PBEsol predicts that C15 ScNi2 has a spin moment of Sc of 0.00 μB and a spin moment of Ni of 0.00 μB.